According to r²SCAN+U+rVV10, CuAg₂O₄ (I4₁/a) has a volumetric mass density of 7.10 g/cm^3 and a formation energy with respect to competing phases of 78 meV/atom.

According to r2SCAN, SnBa₂O₃ (P2₁/c) has a volumetric mass density of 5.79 g/cm^3, a formation energy with respect to competing phases of 38 meV/atom and a cohesive energy of 5.03 eV atom⁻¹.

According to PBEsol, RuSn₁₄Te₁₃ (R3̄) has a modulus of rigidity of 18 GPa and an E-modulus of 49 GPa.

At the r²SCAN+rVV10 level, a (211)-oriented Y₂SrTe₄ surface (I4̄2d) (remark: perhaps lowered by a distortion) shows a surface energy γ of 0.57 J/m².

At the r2SCAN level, SmCeN₂ (R3̄m) shows a ΔH_f of -1.73 eV atom⁻¹.

According to r2SCAN, a (0001)-oriented AlFe₃Sc₂ surface (P6₃/mmc) has a surface energy γ of 1.99 J/m².

At the r²SCAN+rVV10 level, NbCsSe₂ (P6₃/mmc) shows a ΔH_f of -1.13 eV atom⁻¹.

According to derived from a search for surface states (r²SCAN), AgGaSi3H2Cl3 (P-1) has a semi-local surface gap normalised to the bulk value, E_g,surf/E_g,bulk of 100 %.

At the r2SCAN level, Zr8Ti15GeO47 (P1) shows a K_0 of 189 GPa.

At the r2SCAN level, YFe11Ga (P4/nmm) shows a volume of 13.6 Å³/atom.

At the r²SCAN+rVV10 level, a (0001)-oriented Zr₂Hf₂CsN₅ surface (P6₃/mmc) shows a surface energy γ of 0.22 J/m².

At the rev-vdW-DF2 level, Hf₂Te (P4/nmm) shows a magnetization M of 0.00 μB/atom.

According to r²SCAN+rVV10, a (114)-oriented Tl₃CsF₄ surface (P4/nmm) has a surface energy γ of 0.21 J/m².

At the r2SCAN level, Co₃Th₂ (Cmce) shows a volumetric mass density of 11.39 g/cm^3, a formation energy with respect to competing phases of 74 meV/atom, a cohesive energy of 5.28 eV atom⁻¹ and a N(E_F) of 0.78 per eV per atom.

According to r2SCAN, a (110)-oriented VNa₃O₄ surface (Pmn2₁) has a surface energy γ of 0.41 J/m².

According to r²SCAN+U, a (510)-oriented Mg₄CuO₅ surface (C2/m) (remark: may be polar) has a surface energy γ of 2.18 J/m².